Formula & Space group & System & Functional & Remark & Result \\
\hline
magnesia & No. 225 & substitutional In impurity at the Mg site & r²SCAN & - & nearest-neighbor In-O distance (charge state +1) 2.15 angstrom; off-center distance of the In dopant, charge state +1 0.00 angstrom \\
Aurivillius-phase SBT & No. 36 & substitutional In impurity at the Sr site & HSE06 & - & nearest-neighbor In-O distance (charge state +1) 2.17 angstrom; off-center distance of the In dopant, charge state +1 0.23 angstrom; nearest-neighbor In-O distance (charge state -1) 2.66 angstrom; off-center distance of the In dopant, charge state -1 0.01 angstrom \\
HfZrO4 & P21 & In on Hf's site, an ordered alloy & r²SCAN & - & nearest-neighbor In-O distance (charge state +1) 2.06 angstrom; off-center distance of the In dopant, charge state +1 0.14 angstrom; nearest-neighbor In-O distance (charge state 0) 2.12 angstrom; off-center distance of the In dopant, charge state 0 0.10 angstrom; nearest-neighbor In-O distance (charge state -1) 2.08 angstrom; off-center distance of the In dopant, charge state -1 0.06 angstrom \\
rhombohedral barium titanium oxide & - & substitutional In impurity at the Ba site & DD-RSH-CAM & - & nearest-neighbor In-O distance (charge state +1) 2.13 angstrom; off-center distance of the In dopant, charge state +1 0.77 angstrom; nearest-neighbor In-O distance (charge state 0) 2.23 angstrom; off-center distance of the In dopant, charge state 0 0.55 angstrom; nearest-neighbor In-O distance (charge state -1) 2.70 angstrom; off-center distance of the In dopant, charge state -1 0.12 angstrom \\
α-Ga2O3 & R-3c & In on Ga's site & r²SCAN & this charge state isn't settled & nearest-neighbor In-O distance (charge state +1) 2.03 angstrom; off-center distance of the In dopant, charge state +1 0.13 angstrom \\
alpha-aluminium oxide & No. 167 & substitutional In impurity at the Al site & r²SCAN & this charge state isn't settled & nearest-neighbor In-O distance (charge state +1) 1.98 angstrom; off-center distance of the In dopant, charge state +1 0.20 angstrom \\
cubic strontium titanium oxide & No. 221 & substitutional In impurity at the Sr site & r²SCAN & - & nearest-neighbor In-O distance (charge state +1) 2.24 angstrom; off-center distance of the In dopant, charge state +1 0.44 angstrom \\
hafnon (hafnium orthosilicate) & - & substitutional In impurity at the Si site & DD-RSH-CAM & this charge state isn't settled & nearest-neighbor In-O distance (charge state -3) 2.06 angstrom; off-center distance of the In dopant, charge state -3 0.63 angstrom \\
ferroelectric LN & No. 161 & substitutional In impurity at the Nb site & HSE06 & - & nearest-neighbor In-O distance (charge state +4) 2.01 angstrom; off-center distance of the In dopant, charge state +4 0.55 angstrom; nearest-neighbor In-O distance (charge state +3) 2.03 angstrom; off-center distance of the In dopant, charge state +3 0.49 angstrom; nearest-neighbor In-O distance (charge state +2) 2.02 angstrom; off-center distance of the In dopant, charge state +2 0.30 angstrom \\
inverse spinel dizinc stannate & No. 91 & substitutional In impurity at the Zn site, on the 4a site with 6 O neighbours at a mean 2.13 Å & HSE06 & - & nearest-neighbor In-O distance (charge state +1) 2.10 angstrom; off-center distance of the In dopant, charge state +1 0.01 angstrom \\